Simulation summary

| Formula | Symmetry | Case | Method | Remark | Result |
|---|---|---|---|---|---|
| hexagonal WC | P-6m2, hexagonal | interstitial Cu (Cu_{i}) diffusion | optB86b-vdW on r2SCAN geometries | not checked against measurements | activation energy for migration within the (001) plane 3.60 eV; upper bound on the migration barrier for three-dimensional diffusion 5.51 eV; E_sol of Cu at the highest saddle point (μ_Cu = E_bulk) 10.00 eV |
| orthorhombic HfAl | Cmcm, orthorhombic | substitutional Hf on the Al sublattice paired with a single Al vacancy | PBEsol | the same calculation in r2SCAN missed its lab check on diffusion in compounds; a lower path may exist | migration energy along the b axis 2.15 eV; activation energy for diffusion along b (formation + migration), stoichiometric crystal at 300 °C 5.26 eV |
| diamond-cubic Ge | Fd-3m, cubic | interstitial Ta (Ta_{i}) diffusion, path: the lowest for long-range travel, charge +1 | r2SCAN | - | activation energy for migration 1.07 eV |
| Zr | P63/mmc | Si migration by the interstitial mechanism | PBEsol on r2SCAN geometries | not checked against measurements; activation energies built on it missed their lab check | activation energy for migration within the (001) plane 0.40 eV; activation energy for migration in three dimensions 0.65 eV |